Simulation summary

formula; space group; system; functional; remark; result
fluorite-type cobalt disilicide; Fm-3m; (111) face, t_film = 6.2 Å; AM05; -; D(E) averaged from about 0.2 eV below to about 0.2 eV above E_F 0.563 states/eV per atom
B11 TiAg; P4/nmm; (110) surface, 6.1 Å film; GGA-PBEsol; doubtful; D(E) averaged from about 0.2 eV below to about 0.2 eV above E_F 1.302 states/eV per atom
cubic W4GaS8; F-43m; (001) face, t_film = 14.7 Å; GGA-PBEsol; -; D(E) averaged from about 0.2 eV below to about 0.2 eV above E_F 0.483 states/eV per atom
tetragonal TiWAgCu2; I4mm; (110) face, t_film = 5.7 Å; GGA-PBEsol; -; D(E) averaged from about 0.2 eV below to about 0.2 eV above E_F 1.218 states/eV per atom
cubic FeRu; Fd-3m; (001) face, t_film = 5.5 Å; r²SCAN+rVV10; not the ground state; "D(E) averaged from about 0.2 eV below to about 0.2 eV above E_F 1.172 states/eV per atom; near-E_F spin polarization 9.81 %; largest local spin magnetic moment μ_spin 3.067 μB"
iron diantimonide (FeSb2); -; (010)-oriented film, ~13 Å thick, outermost Sb replaced by Sn; DFT-LDA; -; "D(E) averaged from about 0.2 eV below to about 0.2 eV above E_F 0.676 states/eV per atom; near-E_F spin polarization 3.19 %; largest local spin magnetic moment μ_spin 1.390 μB"
Mn2AlSb; P21; (100) surface, 4.9 Å film; GGA-PBE; -; "D(E) averaged from about 0.2 eV below to about 0.2 eV above E_F 0.786 states/eV per atom; near-E_F spin polarization -33.85 %; largest local spin magnetic moment μ_spin 3.276 μB"
titanium monosilicide (TiSi); -; (010)-oriented film, ~9 Å thick, outermost Si replaced by C; r²SCAN; -; D(E) averaged from about 0.2 eV below to about 0.2 eV above E_F 0.369 states/eV per atom
orthorhombic ZrTiNiSi3; Amm2; -; r²SCAN; -; D(E) averaged from about 0.2 eV below to about 0.2 eV above E_F 0.695 states/eV per atom
Janus PtSSe; P3m1; -; PBE+D3(BJ); doubtful; D(E) averaged from about 0.2 eV below to about 0.2 eV above E_F 0.151 states/eV per atom
orthorhombic TiMoP2; Imm2; (010) face, t_film = 8.2 Å; DFT-LDA; -; D(E) averaged from about 0.2 eV below to about 0.2 eV above E_F 0.671 states/eV per atom
TiVO4; Cmmm; (100) surface, 9.8 Å film; GGA-PBE; -; "D(E) averaged from about 0.2 eV below to about 0.2 eV above E_F 0.336 states/eV per atom; near-E_F spin polarization 98.04 %; largest local spin magnetic moment μ_spin 0.990 μB"
ReRu; R-3m; (11-20) surface, 6.8 Å film; GGA-PBEsol; -; D(E) averaged from about 0.2 eV below to about 0.2 eV above E_F 0.999 states/eV per atom
Ti2HfCN2; P-3m1; -; DFT-LDA; -; "D(E) averaged from about 0.2 eV below to about 0.2 eV above E_F 0.324 states/eV per atom; Voigt–Reuss–Hill shear modulus 195.7 GPa; modulus of elasticity (Hill average) 477.5 GPa; elastic constant C11 526.8 GPa; elastic constant C12 131.2 GPa; elastic constant C13 183.7 GPa"
rhombohedral HfNb2VC4; R3m; -; r²SCAN; -; D(E) averaged from about 0.2 eV below to about 0.2 eV above E_F 0.396 states/eV per atom
LiFeP; P4/nmm; (100) surface, 9.2 Å film; GGA-PBEsol; doubtful; D(E) averaged from about 0.2 eV below to about 0.2 eV above E_F 0.697 states/eV per atom